Computed values

compound  case  theory  remark  result
bare (0001) face of ruthenium  reaction MoCl5 → MoCl4* + Cl* at a full inhibitor layer of acetic acid (bound by AcOH → C2H3O2* + ½ H2; 7.6 per nm²), 1.57 nm² periodic slab, gas held at 10 Pa  transition-state theory on optB88-vdW//r2SCAN+rVV10  not checked against measurements; a product has no bond to the surface, and might desorb; each molecule is taken to wait as the bound ion; the adsorbed precursor is ionized, so this holds only at about one per cell; the inhibitors move aside, over an unknown barrier; the product can fall back, so it assumes a further step that takes 1 s; with estimated vibrations  log10 of the net rate per site in s⁻¹, ignoring competing reactions (250 °C) -15.0; log10 of the net rate per site in s⁻¹, ignoring competing reactions (400 °C) -14.0; log10 of the net rate per site in s⁻¹, ignoring competing reactions (550 °C) -14.0
pristine TiN(100)  reaction Ru(dmbd)(CO)3 → Ru(CO)3* + dmbd* (Ru(dmbd)(CO)3 = tricarbonyl(2,3-dimethylbutadiene)ruthenium) at a full inhibitor layer of butanal (bound by butanal → C4H7O* + ½ H2; 5.6 per nm²), less one molecule per cell,, 1.78 nm² periodic slab, gas held at 10 Pa  transition-state theory on optB88-vdW//r2SCAN+rVV10  not checked against measurements; from a constrained structure, not a true saddle; its electronic state is in doubt; the final products' energy is unknown; the inhibitors move aside, over an unknown barrier; with estimated vibrations  log10 of the net rate per site in s⁻¹, ignoring competing reactions (150 °C) -43.1; log10 of the net rate per site in s⁻¹, ignoring competing reactions (250 °C) -35.5; log10 of the net rate per site in s⁻¹, ignoring competing reactions (350 °C) -30.3